First-principles data

1. Zn2Sr3Ge2 (C2/m): r2SCAN abs. cross section per particle volume (small sphere in water, 400–700 nm) 18 μm²/μm³, abs. cross section per particle volume (small sphere in water, 700–1350 nm) 7.2 μm²/μm³